Calculated properties

ordered Hf1.5Ti0.5N2Se (Cm) by HSE06 (remark: doubtful: it includes the strain energy of another functional's geometry) => energy of mixing from Ti2N2Se and Hf2N2Se in the P-3m1 structure 15.11 meV/atom
PdCoIn4 (P4/mmm) by r2SCAN => lattice constant a 4.410 Å, lattice constant c 6.340 Å, density 8.412 g/cm³, mean distance to the nearest neighbour 2.685 Å, mean distance from Co to its 8 nearest neighbours 2.669 Å